DFT results

At the r2SCAN meta-GGA level, a Zn atom (bonded to 5 O; 3.73 Å from the defect) at an O vacancy holding one H (charge -1; as H on metal; the missing O was bonded to 2 In and 2 Zn; nearest metals Zn at 1.7 Å, Zn at 2.0 Å, In at 2.1 Å, In at 2.1 Å and In at 3.1 Å) in amorphous mixed oxide of indium, gallium and zinc in the atomic proportions 1:1:2 (remark: such values missed their lab check; a learned potential made the glass; it may ionize in a larger cell; metals trap two of the electrons, and in HSE06 such forms are almost never as stable as charge +1) shows a ⁶⁷Zn NQCC (C_Q) of 17.0 MHz and a quadrupolar asymmetry of 0.12.

At the HSE06 hybrid DFT level, vanadium at the Si position in β-silicon carbide (3C polytype, charge -1, spin 1, about Td symmetry, nucleus: Si with 4 C at 1.89 Å, 5.34 Å from the atom with the most spin, mean of 12 alike) shows an atomic spin population (Voronoi partitioning) of 0.001 electrons.

At the HSE06 hybrid DFT level, Sn at the Se position in orthorhombic antimony selenide (space group #62) (at the 4c position, 3 × Sb at ⟨d⟩ = 2.87 Å) (remark: a charge may not be stable; a lower state may be missing) shows an ε(0/2−) − E_v of 1.17 eV and an E_c − ε(0/2−) of 0.27 eV.

At the r2SCAN with HSE06 band edges level, Pd at an interstitial site in ordered Sc0.125Al0.875N (space group #8) (alloy with ordered site occupancies) (remark: a lower state may be missing; not converged with the cell's size; less sure for a partly filled d or f shell; a charge may not be stable; the host's gap may be too narrow) shows an acceptor ionization energy (0/−) of 5.22 eV, an E_c − ε(0/−) of 0.12 eV, an ε(−/2−) − E_v of 5.28 eV and an E_c − ε(−/2−) of 0.07 eV.

At the harmonic transition-state theory on optB88-vdW//rev-vdW-DF2 level, Mo(NH3)(PF3)3* → Mo(NH3)(PF3)2* + PF3* on the Mo/N-terminated β-Mo2N(001) surface (remark: the same calculation in rev-vdW-DF2 missed its lab check on barriers; a lower path, on which other bonds change too, may exist; only an estimate, as no saddle converged) shows a 200 °C forward rate constant, log10(k/s⁻¹) of 7.3, a 300 °C forward rate constant, log10(k/s⁻¹) of 8.2, a 400 °C forward rate constant, log10(k/s⁻¹) of 8.9 and a log₁₀(k_−1/s⁻¹), reverse step, per site with θ = 1 for each reacting adsorbate, T = 300 °C of 5.3.

At the rev-vdW-DF2 level, an ordered monolayer of the thiol C6H6S (R-SH → RS* + H*, R = phenyl, H* on a surface anion) on clean GaN(10-10) surface (2.43 molecules per square nanometre, with 2 in the computational cell) (remark: not checked against measurements) shows a per-molecule reaction energy ΔE_r (from the uncoated surface and gaseous reactant, ΔE_r < 0 favorable) of -3.21 eV and an areal reaction energy ΔE/A (uncoated surface and gas as reference, ΔE < 0 favorable) of -7.8 eV/nm².

According to r2SCAN+rVV10, the band of the bend of OH bonded to Si (mixed with the Si-O stretch of OH bonded to Si; motion of the slab's own bonds; one mode per cell) at the reacting site before the step B-O-H* + Hf(NMe2)4 → B-O-Hf(NMe2)3* + HNMe2 (earlier: BCl3 binds at O-H and loses Cl as HCl, then H2O replaces the grafted group's Cl with OH, releasing HCl (twice)) on hydroxylated (101) face of α-cristobalite SiO2 with 4.9 OH nm⁻² present as single silanols (1.6 nm² surface cell) (remark: not checked against measurements) has an infrared band strength per cell for out-of-plane polarisation of 34 km/mol.

At the PBEsol on r2SCAN+rVV10 geometries level, Ca-doped rock-salt BaO (4 Ca replacing Ba in 16 formula units) (P1, one SQS, σ_ij = 0, pseudocubic frame with a ≤ b ≤ c) (remark: not checked against measurements) shows an average Born effective charge of Ba along the a axis of 2.75 e, an average Born dynamical charge of Ba along b of 2.74 e, an average Born effective charge of Ba along the c axis of 2.77 e, an average Born effective charge of Ca along the a axis of 2.39 e, an average Born dynamical charge of Ca along b of 2.33 e and an average Born effective charge of Ca along the c axis of 2.28 e.